Crystal	Case	Theory	Remark	Total electron ionization cross section at 100 eV [Å²]	Total electron ionization cross section at 200 eV [Å²]	Total electron ionization cross section at 500 eV [Å²]	Total electron ionization cross section at 1000 eV [Å²]
gaseous Si(O)H(OH)	name: hydrido(hydroxo)oxosilicon	binary-encounter-Bethe (BEB) theory on Hartree-Fock orbitals with an ωB97M-V threshold	not checked against measurements	6.30	5.25	3.20	1.97
gaseous SrCl2	name: strontium dichloride	binary-encounter-Bethe (BEB) theory on Hartree-Fock orbitals with an ωB97M-V threshold	not checked against measurements	10.2	7.48	4.14	2.45
gaseous NbCl5(AsH3)	name: (arsine)pentachloroniobium	binary-encounter-Bethe (BEB) theory on Hartree-Fock orbitals with an ωB97M-V threshold	not checked against measurements; Hartree-Fock's electronic state may differ from DFT's	22.3	17.3	9.97	5.99
gaseous Sc(OH)3	name: trihydroxoscandium	binary-encounter-Bethe (BEB) theory on Hartree-Fock orbitals with an ωB97M-V threshold	not checked against measurements; Hartree-Fock's electronic state may differ from DFT's	8.76	7.53	4.71	2.93
gaseous TaBr5	name: tantalum pentabromide	binary-encounter-Bethe (BEB) theory on Hartree-Fock orbitals with an ωB97M-V threshold	not checked against measurements; Hartree-Fock's electronic state may differ from DFT's	21.3	16.1	9.09	5.43
gaseous WO2(NH2)2	name: diamidodioxotungsten	binary-encounter-Bethe (BEB) theory on Hartree-Fock orbitals with an ωB97M-V threshold	not checked against measurements; Hartree-Fock's electronic state may differ from DFT's	11.2	9.46	5.85	3.62
gaseous Ga(O2CH)3	name: tris(formato)gallium	binary-encounter-Bethe (BEB) theory on Hartree-Fock orbitals with an ωB97M-V threshold	not checked against measurements	15.1	13.3	8.64	5.48
gaseous GeOCl2	name: dichlorooxogermanium	binary-encounter-Bethe (BEB) theory on Hartree-Fock orbitals with an ωB97M-V threshold	not checked against measurements	9.58	7.64	4.49	2.72